{"compound": "TlFe(CO3)2", "space_group": "R-3", "method": "hybrid DFT (HSE06)", "sizes of the largest moments within atomic spheres (Fe) [μB]": 4.10}
{"compound": "NiFe3Sb2(PO4)6", "space_group": "R3", "method": "hybrid DFT (HSE06)", "sizes of the largest moments within atomic spheres (Fe) [μB]": 4.06, "sizes of the largest moments within atomic spheres (Ni) [μB]": 1.74, "sizes of the largest moments within atomic spheres (Sb) [μB]": 0.15, "sizes of the largest moments within atomic spheres (O) [μB]": 0.14}
{"compound": "AgHf(BO3)2", "space_group": "C2/c", "method": "hybrid DFT (HSE06)", "sizes of the largest moments within atomic spheres (Ag) [μB]": 0.49}
{"compound": "TlMn2InBr8", "space_group": "C2/m", "method": "hybrid DFT (HSE06)", "sizes of the largest moments within atomic spheres (Mn) [μB]": 4.38}